{"formula": "(101) surface of α-cristobalite SiO2 with 4.9 Q³ silanols per nm²", "case": "reaction In-O-H* + SiCl4 → In-O-SiCl3* + HCl (next cycle's ligand exchange; following O-H* + InMe3 → O-InMe2* + CH4 and then O-InMe2* + H2O → O-InMe(OH)* + CH4 and then O-InMe(OH)* + H2O → O-In(OH)2* + CH4; the grafted In is bonded to one O and one OH of the surface), 1.63 nm² cell", "xc": "transition-state theory on RPBE//r²SCAN+rVV10", "remark": "r2SCAN+rVV10 missed its lab check on barriers; a lower path may exist; other bonds change too; the starting surface has a lower form", "base-10 logarithm of the forward reaction rate (s⁻¹ per vacant site) for the gaseous reactant at 1 Torr and 100 °C": -9.0, "base-10 logarithm of the forward reaction rate (s⁻¹ per vacant site) for the gaseous reactant at 1 Torr and 200 °C": -6.9, "base-10 logarithm of the forward reaction rate (s⁻¹ per vacant site) for the gaseous reactant at 1 Torr and 300 °C": -5.6, "base-10 logarithm of the forward reaction rate (s⁻¹ per vacant site) for the gaseous reactant at 1 Torr and 400 °C": -4.6, "log k (k in s⁻¹) for crossing the barrier from an intermediate, 100 °C": -0.7, "log k (k in s⁻¹) for crossing the barrier from an intermediate, 200 °C": 2.1}